DFT results

- α-cristobalite SiO2(101) with 2.4 OSiMe3 and 2.4 OH per nm², Hf atom (bonded to 4 Cl, and to O of the surface) of intact adsorbed HfCl4, coverage 0.61 per nm²: PBEsol ΔSCF on r2SCAN+rVV10 geometries (remark: its lab check passed, but had no case like this; one of several forms of this termination; its calibration, in a metal, may not carry over; less sure for a transition metal in a compound) core-level Hf 4f7/2 binding energy (from the vacuum level of the adsorbate-free surface, calibrated to one measured line) 22.28 eV
- the Si adatom on Rh/Si-terminated MnP-type RhSi(010), ideal cut: RPBE (remark: the same calculation in r2SCAN missed its lab check on pure metals' adatoms) migration barrier (along [100]) 0.91 eV, activation energy of diffusion, formation plus migration (along [100], stoichiometric crystal at 300 °C) 1.25 eV, migration barrier (across [100]) 1.04 eV, activation energy of diffusion, formation plus migration (across [100], stoichiometric crystal at 300 °C) 1.38 eV
- anatase TiO2 with 1 Al for Ti and 1 V for Ti in 16 formula units, lowest arrangement found, stress-free, space group P1: r2SCAN+rVV10 (remark: not checked against measurements) shortest lattice constant 3.759 Å, middle lattice constant 3.773 Å, longest lattice constant 9.459 Å, volume per formula unit 33.53 Å³, largest displacement from an ideal site 0.20 Å
- gaseous Sc(NCO)2, name: bis(isocyanato)scandium: ωB97M-V//ωB97X-D3(BJ) (remark: not checked against measurements) adiabatic ionization energy 6.81 eV
- zincblende GeSi, Si-site S, an ordered alloy, charge 0, atom: Ge with 3 Si at 2.39 Å and 1 S at 2.48 Å, 2.5 Å from the defect: PBEsol ΔSCF on r2SCAN geometries (remark: such values missed their lab check; one k-point can split like atoms by about 0.3 eV; less sure, as charge may have moved towards the hole) core-level Ge 2p binding-energy shift (relative to the perfect crystal) 0.16 eV
- Sc-doped layered hexagonal AlN (50% of cation sites, layers held flat), wz (0001) in-plane lattice, ε∥ = -3%, 1 SQS, Al24Sc24N48: r2SCAN+rVV10 mean Bader charge of Al 2.51 e, mean Bader charge of Sc 1.85 e, mean Bader charge of N -2.18 e
- SnF4 (001) surface, reaction Sn* + 4 F* + NH3(g) → Sn vacancy + SnF4(NH3)(g) at a top Sn atom (originally bonded to 6 F), A = 1.65 nm² per surface cell: r2SCAN+rVV10 (remark: not checked against measurements) overall reaction energy per atom removed 3.19 eV
- O vacancy in the vicinity of the a-InGaZnO4/a-HfO2 interface, 0.0 Å into the amorphous HfO2 from interface 1, total charge +2, reaction: H in the O vacancy + H on a nearby anion → the vacancy + H2: HSE06 + transition-state theory with a kT/h prefactor (remark: one path at one site in one model; may include a change elsewhere in the stack; the products have a lower arrangement; not checked against measurements) log10 of the zero-point-corrected reverse rate per second (at 125 °C) 4.8, log10 of the zero-point-corrected reverse rate per second (at 400 °C) 8.4